Calculated properties

According to DFT (LDA), Ni1 Si1 Ta1 in F-43m has a DOS near EF (about ±0.2 eV) of 0.714 states/eV per atom and a Fermi velocity averaged over the Fermi surface of 3.904 10⁵ m/s. At the DFT (PBEsol) level, TiMnPb2Si2 in C2/m shows a DOS near EF (about ±0.2 eV) of 0.697 states/eV per atom, an electron spin polarization in an energy window around EF of -26.77 % and a maximum spin magnetic moment on a single atom of 3.510 μ_B. According to DFT (PBEsol), C1 Hf1 Si1 Ta1 in R3m has a DOS near EF (about ±0.2 eV) of 0.608 states/eV per atom and a Fermi velocity averaged over the Fermi surface of 4.235 10⁵ m/s. According to r²SCAN+D3(BJ), TaPtSe4 in P2/m has a DOS near EF (about ±0.2 eV) of 0.511 states/eV per atom. At the AM05 level, Al1 Cu1 Mo1 Ni1 in Pmmm (+0.5% isotropic strain within the (001) plane) shows a DOS near EF (about ±0.2 eV) of 1.057 states/eV per atom and a Fermi velocity averaged over the Fermi surface of 2.526 10⁵ m/s. According to vdW-DF, Mo1 Nb3 W4 in Cmm2 (-2% isotropic strain within the (001) plane) has a DOS near EF (about ±0.2 eV) of 0.651 states/eV per atom, a strain energy Es of 17.27 meV/atom and an avg. in-plane stress (+ = tension) of -8.133 GPa. At the DFT (PBEsol) level, B1 zirconium(III) nitride (-1.5% isotropic strain within the (001) plane) shows a DOS near EF (about ±0.2 eV) of 0.328 states/eV per atom and a Fermi velocity averaged over the Fermi surface of 10.23 10⁵ m/s. According to DFT (PBE), LaBi2RuO6 in R3 has a DOS near EF (about ±0.2 eV) of 0.505 states/eV per atom, an electron spin polarization in an energy window around EF of -98.09 % and a maximum spin magnetic moment on a single atom of 0.768 μ_B. At the DFT (PBE) level, Ba2 Hf1 O6 Re1 in P4/mmm (+1.12% [110]/[001] shear strain) shows a DOS near EF (about ±0.2 eV) of 0.269 states/eV per atom, a strain energy Es of 0.369 meV/atom and a τ of 0.902 GPa. At the AM05 level, Mn1 Sb2 V1 in P-3m1 shows a DOS near EF (about ±0.2 eV) of 0.920 states/eV per atom, a Fermi velocity averaged over the Fermi surface of 2.106 10⁵ m/s, an electron spin polarization in an energy window around EF of 23.68 % and a maximum spin magnetic moment on a single atom of 2.874 μ_B. According to DFT (PBE), Pt2IrNiGe4 in Pm (at 1.5 GPa) has a DOS near EF (about ±0.2 eV) of 0.319 states/eV per atom. According to rSCAN, Ge1 Ni1 Pt1 in P63/mmc has a DOS near EF (about ±0.2 eV) of 0.564 states/eV per atom. According to LAK, VPbO4 in Cmmm (remark: not the ground state) has a DOS near EF (about ±0.2 eV) of 0.045 states/eV per atom, an electron spin polarization in an energy window around EF of 57.71 % and a maximum spin magnetic moment on a single atom of 0.965 μ_B. At the DFT (LDA) level, Mo3 Ta1 W3 in Cm (+1% equibiaxial strain in (001), other strain components zero) shows a DOS near EF (about ±0.2 eV) of 0.461 states/eV per atom. At the DFT (PBEsol) level, As2 B3 Ga1 Sb2 in P3m1 (P = 12 GPa) shows a DOS near EF (about ±0.2 eV) of 0.089 states/eV per atom. According to LDA (VWN), 1T-HfTe2 in P-3m1 has a DOS near EF (about ±0.2 eV) of 0.288 states/eV per atom and a Fermi velocity averaged over the Fermi surface of 4.274 10⁵ m/s. At the vdW-DF2 level, Ag5NiSn2 in Pmm2 (at 12 GPa) shows a DOS near EF (about ±0.2 eV) of 0.359 states/eV per atom. According to DFT (PBEsol), TiFe in Pm-3m (+2.4% biaxial strain in the (001) plane) (remark: doubtful) has a DOS near EF (about ±0.2 eV) of 0.321 states/eV per atom. At the DFT (PBE) level, Nd2 O4 Pd1 in I4/mmm (with the lattice vectors of Nd2CuO4) (remark: doubtful) shows a DOS near EF (about ±0.2 eV) of 0.397 states/eV per atom and an electron spin polarization in an energy window around EF of 59.45 %. At the PW91 level, TiVO4 in I-4m2 (+1.2% biaxial strain in the (001) plane) shows a DOS near EF (about ±0.2 eV) of 0.533 states/eV per atom, an electron spin polarization in an energy window around EF of 97.47 % and a maximum spin magnetic moment on a single atom of 0.989 μ_B. At the optB88-vdW level, ZnGeN2 (zinc germanium dinitride) in P-6m2 shows a DOS near EF (about ±0.2 eV) of 0.491 states/eV per atom. At the DFT (PBEsol) level, Hf4CrCN4 in R3m (on the lattice of Hf4TiCN4) shows a DOS near EF (about ±0.2 eV) of 0.263 states/eV per atom, an electron spin polarization in an energy window around EF of -10.84 % and a maximum spin magnetic moment on a single atom of 2.227 μ_B. According to DFT (PBE), Fe4 Si3 Sn1 in R3 has a DOS near EF (about ±0.2 eV) of 0.837 states/eV per atom, an electron spin polarization in an energy window around EF of -74.32 % and a maximum spin magnetic moment on a single atom of 1.512 μ_B. According to RPBE, Ge1 P2 Yb1 in P3m1 has a DOS near EF (about ±0.2 eV) of 1.337 states/eV per atom and a Fermi velocity averaged over the Fermi surface of 1.241 10⁵ m/s.